* GaAlB2N4 (#38), neutral N-site vacancy (next to 2 Al and 2 B), 32-atom cell: DFT (r2SCAN) computed widest band gap in the vicinity of the Fermi level 1.731 eV, computed occupied-unoccupied gap 0.978 eV
* YSc2Al3N6 (C2/m), neutral Y-on-Sc antisite, 36-atom cell, from the pure elements: DFT (PBEsol) formation energy E_f 1.16 eV
* NiAl (R-3m): DFT (PBEsol) E_f -0.42 eV/atom [experiment: NiAl (β, Pm-3m): formation enthalpy = -118.5 kJ/mol]
* LaCoAl4 (Pmma), neutral Al-on-Co antisite, 24-atom cell, from the pure elements: RPBE (remark: doubtful: it includes the strain energy of another functional's geometry) formation energy E_f 2.82 eV
* Bi2SSeTe, nanosheet: DFT (PBEsol) electron effective mass 0.10 m0
* (11-20)-oriented InAlPSb surface (#160), 6.4 Å film: DFT (r2SCAN) computed Eg 0.67 eV
* Ta2NbTe6 (#12): revPBE density of states within about 0.4 eV of the Fermi energy 0.387 states/eV per atom
* NbB2 (niobium diboride), (11-20) surface slab, about 9 Å thick, with Ta for the outermost Nb: DFT (PBEsol) density of states within about 0.2 eV of the Fermi energy 0.287 states/eV per atom
* ZnTe (zinc telluride) (#181), (10-10) face, 6.2 Å film: DFT (PBEsol) average nearest-neighbor distance 2.574 Å, film thickness (nucleus to nucleus) 3.889 Å, shortest interatomic distance 2.557 Å
* SrAl2Si2 (P-3m1), (11-20) surface, 4.2 Å film: DFT (PBE) ionisation energy 4.06 eV
* VN (vanadium(III) nitride) (#216), (110) face, 4.6 Å film: DFT (PBE) density of states within about 0.2 eV of the Fermi energy 0.842 states/eV per atom
* W2S3Se (#8): PBE+D3(BJ) computed minimum direct band gap 1.519 eV
* Pd2Pt2Si3Ge (Pm): DFT-LDA E_f -0.63 eV/atom
* HfTiCu2Ge2 (#107): DFT (PBE) (remark: doubtful: it includes the strain energy of another functional's geometry) E_f -0.45 eV/atom
* (11-20)-oriented In2GaAs3 surface (#156), 4.3 Å film: DFT (PBE) ionisation energy 5.16 eV
* Na4AgCl5 (Immm), (100) surface, 8.0 Å film: PBE+D3 E_vac − E_CBM 3.11 eV
* HfSTe, Cl on the Te site in a sheet, 1 in 12: DFT (PBEsol) a 3.713 Å, thickness between the outermost atoms 3.272 Å, average nearest-neighbor distance at the 3-coordinate dopant site 2.645 Å, relative variation of the area per atom -1.022 %
* RbCuTe (P4/nmm), (100) surface, 11.8 Å film: HSEsol computed minimum direct band gap 1.442 eV
* CoAg (P63/mmc), (10-10) surface, 6.9 Å film: DFT (PBEsol) average nearest-neighbor distance 2.474 Å, film thickness (nucleus to nucleus) 4.981 Å, shortest interatomic distance 2.299 Å
* TiSnGe4O12 (C2): DFT-LDA (remark: doubtful: it includes the strain energy of another functional's geometry) E_f -2.14 eV/atom
* TiSiN2O (#9): DFT (PBEsol) mean atomic volume 14.1 Å³/atom
* HfTi2VO8 (#65), neutral O-site vacancy (next to 1 Hf, 1 Ti and 1 V), 24-atom cell: DFT (r2SCAN) (remark: doubtful: the average over energy may be far from the value at the Fermi level itself, and can even change the other way) density of states within about 0.4 eV of the Fermi energy 0.156 states/eV per atom
* In2AlAs2Sb (Imm2), (100) surface, 6.5 Å film: DFT (r2SCAN) E_vac − E_CBM 4.56 eV
* Si3CGe2 (#156), neutral Si-site vacancy (next to 1 C), 24-atom cell, from the pure elements: PET-OMat-S (machine-learned potential) formation energy E_f 1.86 eV